ZnInGaO4 (R3m), Fe on Zn's site, ordered model, charge +1, 5 unpaired electrons, no free-carrier scattering, 1e20 defects/cm³ / r2SCAN + T-matrix and Boltzmann transport (remark: this method missed its lab check on dopants that give free carriers; the defect's scattering is probably a little low; leaves out scattering by the defect's spin or reorientation; the real, disordered material conducts heat much less well) / average defect scattering rate of 0.5 THz phonons from the force-constant difference alone 0.0027 ns⁻¹ / average defect scattering rate of 1 THz phonons from the force-constant difference alone 0.040 ns⁻¹ / average defect scattering rate of 1.5 THz phonons from the force-constant difference alone 0.25 ns⁻¹ / average defect scattering rate of 2 THz phonons from the force-constant difference alone 1.1 ns⁻¹ / average defect scattering rate of 3 THz phonons from the force-constant difference alone 14 ns⁻¹ / average defect scattering rate of 4 THz phonons from the force-constant difference alone 13 ns⁻¹